We ran GGA-PBEsol on LuCuO2 [R-3m, no. 166] and found that its electron effective mass m* is 0.65 m₀.
We ran MACE-MPA-0 (machine-learned potential) on the (100) surface of ZrPt7Si2 [I4/mmm, no. 139] (6.0 Å film) and found that its E_surf is 1.81 J/m².